Task: estimate the MACE-MPA-0+D3(BJ) (machine-learned potential) result for C4Br6 [C2/m] (remark: doubtful: it relaxed to a cell whose proportions differ from the given one's by over 8%).
Answer: Voigt–Reuss–Hill shear modulus 2.82 GPa, aggregate Young's modulus Y (VRH) 7.38 GPa and VRH Poisson's ratio 0.308

Task: estimate the PET-MAD-S 1.6 (machine-learned potential) result for Al$_{5}$As$_{3}$P$_{2}$ [I-4m2].
Answer: Voigt–Reuss–Hill shear modulus 42.61 GPa, aggregate Young's modulus Y (VRH) 106.8 GPa, elastic stiffness constant C$_{11}$ 137.7 GPa, elastic stiffness constant C$_{12}$ 25.50 GPa, elastic stiffness constant C$_{13}$ 53.10 GPa and elastic stiffness constant C$_{33}$ 110.5 GPa

Task: estimate the SevenNet-0 (machine-learned potential) result for Sc2GeSe4 [Fd-3m].
Answer: Voigt–Reuss–Hill shear modulus 6.43 GPa, aggregate Young's modulus Y (VRH) 18.34 GPa, elastic stiffness constant C$_{11}$ 49.71 GPa, elastic stiffness constant C$_{12}$ 37.47 GPa, elastic stiffness constant C$_{44}$ 6.65 GPa and VRH Poisson's ratio 0.426

Q: What does DFT (r2SCAN) give for PtTi [P213]?
A: The Voigt–Reuss–Hill shear modulus is 7.08 GPa, the aggregate Young's modulus Y (VRH) is 20.94 GPa, the elastic stiffness constant C$_{11}$ is 187.0 GPa, the elastic stiffness constant C$_{12}$ is 162.0 GPa, the elastic stiffness constant C$_{44}$ is 4.75 GPa and the VRH Poisson's ratio is 0.479.

Task: estimate the PET-OMat-S (machine-learned potential) result for Fe$_{5}$Si [Cmmm].
Answer: Voigt–Reuss–Hill shear modulus 79.43 GPa, aggregate Young's modulus Y (VRH) 203.3 GPa, VRH Poisson's ratio 0.279, longitudinal acoustic velocity (polycrystalline average) 5.836 km s⁻¹, polycrystalline transverse sound velocity 3.229 km s⁻¹ and Θ$_{D}$ (elastic) 479.2 K

Task: estimate the MACE-MPA-0 (machine-learned potential) result for MnNi$_{4}$P$_{3}$Y$_{2}$ [P-4m2].
Answer: Voigt–Reuss–Hill shear modulus 61.89 GPa, aggregate Young's modulus Y (VRH) 162.2 GPa, elastic stiffness constant C$_{11}$ 226.4 GPa, elastic stiffness constant C$_{12}$ 84.63 GPa, elastic stiffness constant C$_{13}$ 115.3 GPa and elastic stiffness constant C$_{33}$ 203.9 GPa

Task: estimate the SevenNet-0 (machine-learned potential) result for Ag$_{3}$W [Pm-3m].
Answer: Voigt–Reuss–Hill shear modulus 33.23 GPa, aggregate Young's modulus Y (VRH) 91.06 GPa, elastic stiffness constant C$_{11}$ 147.5 GPa, elastic stiffness constant C$_{12}$ 101.3 GPa, elastic stiffness constant C$_{44}$ 42.43 GPa and VRH Poisson's ratio 0.370

Task: estimate the SevenNet-0+D3(BJ) (machine-learned potential) result for F$_{4}$La$_{2}$S$_{2}$Sr [I4/mmm].
Answer: Voigt–Reuss–Hill shear modulus 38.77 GPa, aggregate Young's modulus Y (VRH) 101.1 GPa, elastic stiffness constant C$_{11}$ 136.7 GPa, elastic stiffness constant C$_{12}$ 49.74 GPa, elastic stiffness constant C$_{13}$ 67.11 GPa and elastic stiffness constant C$_{33}$ 132.3 GPa